DFT results

the pre-reaction complex of the gas-phase protolysis MoBr4 + N2H4 → Mo(NH2NH)Br3 + HBr (triplet) was studied in ωB97X-D3(BJ), where its d(H–Br) for the bond formed by the reaction equals 2.74 Å and its Mayer bond order (MBO) of the H–Br bond created during the reaction equals 0.03.